Hg3Se2Te(010) slab in Imm2, 20.4 Å thin film by PBE+D3(BJ) => computed bandgap 0.0 eV